HSE06 hybrid DFT gives a pair made of a P substitutional on Si and an O substitutional on N in beta-silicon nitride (charge +1, spin 1/2, on the N site with 3 Si at a mean 1.73 Å, about Cs symmetry, nucleus: N with 1 P at 1.66 Å and 2 Si at 1.78 to 1.79 Å, 1.66 Å from the atom with the most spin, mean of 2 alike) (remark: this charge is never the stable one) a ¹⁴N Fermi contact hyperfine constant of 17.1 MHz, a ¹⁴N anisotropic hyperfine constant b (A∥ = a + 2b) of 5.53 MHz, a ¹⁴N quadrupole coupling constant e²qQ/h of -2.73 MHz, an EFG asymmetry parameter η of 0.84, a ∫(ρ↑ − ρ↓) dV over the atom's Voronoi cell of 0.098 electrons and a l = 0 projected spin population in the atom's PAW sphere of 0.007 electrons.